Computed values

| Crystal | System | Theory | Remark | Result |
|---|---|---|---|---|
| α-cristobalite SiO2(101) with 4.9 single silanols per nm² | C atom (in C4H11NSi; bonded to 3 H and Si) of the adsorbed product of the step O-SiMe2(NMe2)* + H → O-SiMe(NMe2)(CH2)* + H2 (earlier: SiMe2(NMe2)2 binds at O-H and loses NMe2 as HNMe2), coverage 0.61 per nm² | HSE06 ΔSCF on r2SCAN+rVV10 geometries | not checked against measurements; the product may have lower forms | C 1s photoemission peak shift on the binding-energy scale, taking C coordinated to 3 H and one Si in vapor-phase SiMe2(NMe2)2 as zero 0.40 eV |
| bare Ru(0001) | C atom (in C2H5Ga; bonded to 3 H and C) of reacted GaEt3 (split into C2H5Ga (on Ru) and 2 × C2H5 (on Ru)), coverage 0.99 per nm² | PBEsol ΔSCF on r2SCAN+rVV10 geometries | not checked against measurements; other products may be lower; the hole is probably overscreened in this small cell; a charge-transfer final state, so the main line may lie higher | C 1s binding energy shift relative to C bonded to 3 H and C in gas-phase triethylgallium, after adding the work function of the adsorbate-free surface -0.48 eV |
| bare monoclinic HfO2(001) | C atom (in C5H7O2; bonded to H and 2 C) of reacted acetylacetone (enol) (split into C5H7O2 (on Hf) and H (on O)), coverage 0.95 per nm² | HSE06 ΔSCF on r2SCAN+rVV10 geometries | not checked against measurements; the surface is metastable, as it has a lower form; other products may be lower | C 1s core-level shift with respect to the C bound to H and 2 C atoms in gaseous Hacac 0.42 eV |
| amorphous Al2O3 with a surface OH density of 7.2 nm⁻² | C atom (bonded to 3 H and C; C-C 1.49 Å) of intact adsorbed acetone, adsorption density 0.90 nm⁻² | PBEsol ΔSCF on r2SCAN+rVV10 geometries | not checked against measurements; one small patch, and a learned potential made the glass; the surface is metastable, as it has a lower form | core-level C 1s binding-energy shift (relative to C bonded to 3 H and C in gaseous acetone) 0.33 eV |
| clean (100) surface of silicon with p(2×2) ordering of buckled dimers | C atom (in C6H18N3Sn; bonded to 3 H and N; one of 6 alike) of reacted Sn(NMe2)4 (split into C6H18N3Sn (on Si) and C2H6N (on Si)), adsorption density 0.85 nm⁻² | PBEsol ΔSCF on r2SCAN+rVV10 geometries | not checked against measurements; other products may be lower | ΔE_B(C 1s) vs. gas-phase Sn[N(CH3)2]4 (C bonded to 3 H and N) -0.25 eV |
| Ir(111), with a quarter layer of O in fcc hollows (2×2) | C atom (in C9H15Pt; bonded to 3 C and Pt) of the adsorbed product of the step Pt(MeCp)Me3 → C9H15Pt* + H* (Pt(MeCp)Me3 dissociates at a C-H bond of the ring's methyl), coverage 0.98 per nm² | RPBE ΔSCF on r2SCAN+rVV10 geometries | not checked against measurements; the product may have lower forms | core-level C 1s binding-energy shift (relative to C bonded to 3 C and Pt in gaseous Pt(MeCp)Me3, after adding the adsorbate-free surface's work function) -0.44 eV |
| 0.5 ML O(3-fold hollow)/Mo(110)-(2×1) | C atom (in C2H5; bonded to 2 H and C, and to 2 Mo of the surface) of reacted AlEt3 (split into C4H10Al (on O) and C2H5 (on Mo)), adsorption density 0.89 nm⁻² | RPBE ΔSCF on r2SCAN+rVV10 geometries | not checked against measurements; other products may be lower | core-level C 1s binding-energy shift (relative to C bonded to 2 H, C and Al in gaseous AlEt3, after adding the adsorbate-free surface's work function) -0.81 eV |